First-principles data

At the r2SCAN+rVV10 level, AgBaErSe$_3$ (space group Cmcm, #63) shows an average on-site IFC (Ag) of 73 N/m, an average on-site IFC (Ba) of 60 N/m, an average on-site IFC (Er) of 100 N/m and an average on-site IFC (Se) of 96 N/m.